Computed values

Compound  System  Method  Remark  Result
Si(111), with one H on each top Si atom  etch step (*Si)3SiH + HF(g) → (*Si)3SiF + H2(g) (HF replacing H), 1.15 nm² cell  HSE06-D3(BJ)//r²SCAN+rVV10  not checked against measurements  adsorption energy before reaction (negative if bound) -0.13 eV; reaction energy (from the separated reactants to the separated products) -0.84 eV; reaction energy (from the separated reactants to the adsorbed products, before desorption) -0.90 eV; desorption energy of the gaseous product 0.06 eV
H-covered pseudomorphic Si₀.₇₅Ge₀.₂₅(001)-2×1 with the in-plane lattice of Si, film strain −1.0%  reaction GeH4(g) + H* → GeH3* + H2(g) (exchange with a surface group; the molecule's Ge atom gives one of its own H atoms to the leaving group, and takes the surface's) at a surface Si atom, surface cell area 2.36 nm²  ωB97M-V//r²SCAN+rVV10  not checked against measurements; one random arrangement of the alloy  adsorption energy before reaction (negative if bound) -0.27 eV
bare W(110)  reaction SiH2Cl2 → SiH2Cl* + Cl* (dissociative adsorption), 1.13 nm² cell  r²SCAN+rVV10  not checked against measurements  adsorption energy before reaction (negative if bound) -3.14 eV; reaction energy (from the separated reactants to the product) -3.97 eV
otherwise H-covered diamond(111)  reaction H(g) + Cl* → HCl(g) (abstraction by a radical) at a surface C atom, a neighbouring C bears H, 0.88 nm² cell  rev-vdW-DF2//r²SCAN+rVV10  not checked against measurements  adsorption energy before reaction (negative if bound) -0.05 eV; reaction energy (from the separated reactants to the separated products) -0.85 eV; reaction energy (from the separated reactants to the adsorbed products, before desorption) -1.04 eV; desorption energy of the gaseous product 0.19 eV
clean GaAs(001)-β2(2×4)  reaction Al(CH3)3(g) → Al(CH3)2* + CH3* (dissociative adsorption) at the two atoms of one dimer (bare As and bare As), top dimer, 2.55 nm² surface cell  r²SCAN+rVV10  not checked against measurements  adsorption energy before reaction (negative if bound) -1.19 eV; reaction energy (from the separated reactants to the product) -1.31 eV
α-quartz SiO₂(0001) with a geminal silanol density of 9.7 nm⁻²  etch step (*O)2SiF(OH) + HCl(g) → (*O)2SiClF + H2O(g) (HCl replacing OH), 1.44 nm² supercell  HSE06-D3(BJ)//r²SCAN+rVV10 with a CCSD(T) cluster correction  not checked against measurements  adsorption energy before reaction (negative if bound) -0.24 eV; reaction energy (from the separated reactants to the separated products) 0.66 eV; reaction energy (from the separated reactants to the adsorbed products, before desorption) 0.19 eV; desorption energy of the gaseous product 0.47 eV
hydroxylated MgO(111) with 13.1 μ-OH per nm²  reaction O-H* + MoO2Cl2 → O-MoO2Cl* + HCl (first ligand exchange), surface cell area 0.91 nm²  ωB97M-V//r²SCAN+rVV10  not checked against measurements  adsorption energy before reaction (negative if bound) -1.20 eV; reaction energy (from the separated reactants to the separated products) -1.19 eV; reaction energy (from the separated reactants to the separated products, at the best site found) -1.44 eV; reaction energy (from the separated reactants to the adsorbed products, before desorption) -1.57 eV; desorption energy of the gaseous product 0.38 eV
fluorinated wurtzite ZnO (101̄0) surface with an F coverage of 11.9 nm⁻²  ligand transfer F* + BBr3 → Br* + BFBr2, which hands Br to a top Zn atom (originally bonded to 4 F and 1 O), surface unit cell of 1.34 nm²  ωB97M-V//r²SCAN+rVV10  not checked against measurements; the surface is metastable, as it has a lower form  adsorption energy before reaction (negative if bound) -1.24 eV; reaction energy (from the separated reactants to the separated products) -1.41 eV; reaction energy (from the separated reactants to the adsorbed products, before desorption) -2.43 eV; desorption energy of the gaseous product 1.02 eV
Ge(111)-Cl surface  reaction PH3(g) + Cl* → PH2* + HCl(g) (exchange with a surface group; the two bonds swap partners) at a surface Ge atom, surface cell area 1.25 nm²  HSE06-D3(BJ)//r²SCAN+rVV10 with a ωB97M-V cluster correction  not checked against measurements  adsorption energy before reaction (negative if bound) -0.15 eV; reaction energy (from the separated reactants to the separated products) 0.09 eV; reaction energy (from the separated reactants to the adsorbed products, before desorption) -0.06 eV; desorption energy of the gaseous product 0.15 eV
clean (001)-oriented slab of monoclinic WO₃  ligand transfer O* + SOCl2 → O-SOCl* + Cl*, which hands Cl to a top W atom (originally bonded to 5 O), surface unit cell of 1.08 nm²  HSE06-D3(BJ)//r²SCAN+rVV10  not checked against measurements  adsorption energy before reaction (negative if bound) -0.90 eV; reaction energy (from the separated reactants to the product, at the best site found) -0.69 eV
H/Si₀.₅Ge₀.₅(100)-(2×1) at a coverage of one H on each dimer atom  etch step (*Si)Ge(OH)3 + H2O(g) → *SiH + Ge(OH)4(g) (H2O breaking the last Ge-Si back bond; once the site has reacted with 2 H2O), initial coordination shell of the reacting Ge: 3 O at 1.78, 1.79 and 1.80 Å plus 1 Si at 2.39 Å, scissile bond 2.39 Å, supercell area 1.22 nm²  HSE06-D3(BJ)//r²SCAN+rVV10  not checked against measurements; one random arrangement of the alloy  adsorption energy before reaction (negative if bound) -0.43 eV
pristine (101) facet of anatase TiO₂  etch step COF2(g) → COF (on 1 O and 1 Ti) + F (on 1 Ti) (COF2 breaking its C-F bond), 1.16 nm² supercell  r²SCAN+rVV10  not checked against measurements  adsorption energy before reaction (negative if bound) -0.69 eV; reaction energy (from the separated reactants to the product) -1.75 eV
Ir(111) clean surface  reaction BCl3 → BCl2* + Cl* (dissociative adsorption), surface cell area 1.02 nm²  RPBE//r²SCAN+rVV10  not checked against measurements  adsorption energy before reaction (negative if bound) 0.21 eV; reaction energy (from the separated reactants to the product) -0.02 eV; reaction energy (from the separated reactants to the product, at the best site found) -0.13 eV
otherwise H-covered 4H-SiC(000-1) with bilayer steps  reaction SiCl3CH3(g) → SiCl2CH3* + Cl* (dissociative adsorption) at two neighbouring atoms of a step's edge (bare Si and bare Si), 2.62 nm² cell  HSE06-D3(BJ)//r²SCAN+rVV10  not checked against measurements; a structure isn't fully relaxed; its electronic state is in doubt  adsorption energy before reaction (negative if bound) -0.59 eV; reaction energy (from the separated reactants to the product) -3.29 eV
(0001) surface of β-Si₃N₄ covered with NH₂ (6.0 nm⁻²) and NH (6.0 nm⁻²)  reaction N-H* + AlMe2(OiPr) → N-AlMe2* + iPrOH (first ligand exchange), 1.50 nm² surface cell  r²SCAN+rVV10  not checked against measurements  adsorption energy before reaction (negative if bound) -1.87 eV; reaction energy (from the separated reactants to the separated products) 0.24 eV; reaction energy (from the separated reactants to the separated products, at the best site found) -0.22 eV; reaction energy (from the separated reactants to the adsorbed products, before desorption) -1.07 eV; desorption energy of the gaseous product 1.31 eV
amorphous HfO2 with 6.7 OH per nm²  reaction O-H* + ZrCl4 → O-ZrCl3* + HCl (first ligand exchange), 1.19 nm² cell  ωB97M-V//r²SCAN+rVV10  not checked against measurements; one patch of a glass that a learned potential made  adsorption energy before reaction (negative if bound) -2.93 eV; reaction energy (from the separated reactants to the separated products) -1.59 eV; reaction energy (from the separated reactants to the separated products, at the best site found) -1.67 eV; reaction energy (from the separated reactants to the adsorbed products, before desorption) -1.50 eV; desorption energy of the gaseous product -0.08 eV
amorphous Al2O3 with 7.2 F per nm²  ligand transfer F* + AlCl(CH3)2 → CH3* + AlFCl(CH3), which hands CH3 to a top Al atom (originally bonded to 2 O and 2 F), 1.11 nm² cell  RPBE//r²SCAN+rVV10  not checked against measurements; one patch of a glass that a learned potential made; the surface is metastable, as it has a lower form  adsorption energy before reaction (negative if bound) -0.90 eV; reaction energy (from the separated reactants to the separated products) -0.06 eV; reaction energy (from the separated reactants to the adsorbed products, before desorption) -0.44 eV; desorption energy of the gaseous product 0.38 eV
bare bixbyite In2O3(111)  reaction SiMe3(NMe2) → SiMe3* + NMe2* (dissociative adsorption), surface cell area 1.78 nm²  HSE06-D3(BJ)//r²SCAN+rVV10  not checked against measurements  adsorption energy before reaction (negative if bound) -1.44 eV; reaction energy (from the separated reactants to the product) -2.16 eV; reaction energy (from the separated reactants to the product, at the best site found) -2.39 eV
TiN(111), with a full layer of O in the places of the next N, and H on one O in three  reaction O-H* + HfCl4 → O-HfCl3* + HCl (first ligand exchange), 0.93 nm² cell  r²SCAN+rVV10  not checked against measurements  adsorption energy before reaction (negative if bound) -1.36 eV; reaction energy (from the separated reactants to the separated products) -1.17 eV; reaction energy (from the separated reactants to the adsorbed products, before desorption) -1.61 eV; desorption energy of the gaseous product 0.44 eV
hydroxylated monoclinic-phase ZrO₂ (1̄11), bridging OH site density 4.5 per nm²  reaction OH* + aniline → NHPh* + H2O (surface group's replacement), surface cell area 1.33 nm²  RPBE//r²SCAN+rVV10  not checked against measurements  adsorption energy before reaction (negative if bound) -0.14 eV
clean RuAl(110)  etch step CHF3(g) → CHF2 (on 2 Ru) + F (on 1 Al and 1 Ru) (CHF3 breaking its C-F bond), surface unit cell of 1.00 nm²  rev-vdW-DF2//r²SCAN+rVV10  not checked against measurements; its electronic state is in doubt; r2SCAN+rVV10's magnetism here may be an artefact  adsorption energy before reaction (negative if bound) -0.19 eV; reaction energy (from the separated reactants to the product) -1.01 eV